DFT results

Compound & Symmetry & Case & Theory & Remark & Result \\
\hline
Ca₂Cu₂Ga & - & thin film exposing the (100) face, t ≈ 8 Å, outermost Ca atoms replaced with Cd & r2SCAN & - & density of states N(E) averaged over approximately EF ± 0.2 eV 0.495 states/eV per atom \\
Ta₅TiC₅Si & No. 8 & O_C center (site 4 of 5), x_O = 6.67% & PBEsol & - & density of states N(E) averaged over approximately EF ± 0.4 eV 0.362 states/eV per atom \\
Sr4RhAg & - & (010) film, about 14 Å thick (on the ordered crystal's own axes), with La for the outermost Sr & r2SCAN & - & workfunction 2.85 eV \\
Li₂Ta₃N₅ & No. 12 & Nb_Ta center (site 2 of 3), x_Nb = 5.56% & PBEsol & doubtful: the cell isn't fully relaxed & density of states N(E) averaged over approximately EF ± 0.4 eV 0.156 states/eV per atom \\